Simulation summary

Mg2Ni3O8 (magnesium nickel oxide) in C2/m by r2SCAN+U -> calculated minimum direct band gap 1.50 eV
CdSnSbP in Cc by HSE06 -> calculated minimum direct band gap 0.54 eV, calculated density 5.35 g cm⁻³, energy relative to competing phases 23 meV per atom